We ran HSE06 on Au substituting for Mn in MnAl6 [Cmcm] (1 in 4) and found that its density of states within about 0.4 eV of the Fermi energy is 0.250 states/eV per atom.